DFT results

L12 FeNi3 [Pm-3m] was studied in r²SCAN, where its mean linear thermal expansion (100 K) equals 5.4 ppm/K, its mean linear thermal expansion (200 K) equals 9.2 ppm/K, its mean linear thermal expansion (300 K) equals 10.3 ppm/K, its mean linear thermal expansion (400 K) equals 10.7 ppm/K, its mean linear thermal expansion (500 K) equals 10.9 ppm/K and its mean linear thermal expansion (700 K) equals 11.1 ppm/K.
Nb2B3 [Cmcm, no. 63] was studied in r²SCAN, where its mean linear thermal expansion (100 K) equals 1.8 ppm/K, its mean linear thermal expansion (200 K) equals 4.1 ppm/K, its mean linear thermal expansion (300 K) equals 5.5 ppm/K, its mean linear thermal expansion (400 K) equals 6.3 ppm/K, its mean linear thermal expansion (500 K) equals 6.8 ppm/K and its mean linear thermal expansion (700 K) equals 7.3 ppm/K.
Within r²SCAN, Mn [I-43m] is found to have a mean linear thermal expansion (100 K) of 11.8 ppm/K, a mean linear thermal expansion (200 K) of 16.7 ppm/K, a mean linear thermal expansion (300 K) of 17.9 ppm/K, a mean linear thermal expansion (400 K) of 18.4 ppm/K, a mean linear thermal expansion (500 K) of 18.6 ppm/K and a mean linear thermal expansion (700 K) of 18.7 ppm/K. In experiments on it, the linear thermal expansion coefficient is 22 10⁻⁶/K (complex bcc, 293 K).
Ta4AlC3 MAX phase was studied in r²SCAN, where its mean linear thermal expansion (100 K) equals 3.1 ppm/K, its mean linear thermal expansion (200 K) equals 4.7 ppm/K, its mean linear thermal expansion (300 K) equals 5.6 ppm/K, its mean linear thermal expansion (400 K) equals 6.1 ppm/K, its mean linear thermal expansion (500 K) equals 6.4 ppm/K and its mean linear thermal expansion (700 K) equals 6.6 ppm/K. Measurements on it find a linear thermal expansion coefficient of 8.2 10⁻⁶/K (413 MAX phase, polycrystal, dilatometry).
Within r²SCAN, Ca6Al7O16 [I-43d] is found to have a mean linear thermal expansion (100 K) of 1.6 ppm/K, a mean linear thermal expansion (200 K) of 4.0 ppm/K, a mean linear thermal expansion (300 K) of 5.4 ppm/K, a mean linear thermal expansion (400 K) of 6.2 ppm/K, a mean linear thermal expansion (500 K) of 6.7 ppm/K and a mean linear thermal expansion (700 K) of 7.2 ppm/K.
Within r²SCAN, half-Heusler MgCuBi is found to have a mean linear thermal expansion (1000 K) of 18.5 ppm/K.
Within r²SCAN, Sr11In7 [Fm-3m] is found to have a mean linear thermal expansion (100 K) of 15.5 ppm/K, a mean linear thermal expansion (200 K) of 17.1 ppm/K, a mean linear thermal expansion (300 K) of 17.4 ppm/K, a mean linear thermal expansion (400 K) of 17.5 ppm/K, a mean linear thermal expansion (500 K) of 17.6 ppm/K and a mean linear thermal expansion (700 K) of 17.6 ppm/K.
Within r²SCAN, BaGa4O7 [Pmn21] is found to have a mean linear thermal expansion (1000 K) of 8.7 ppm/K.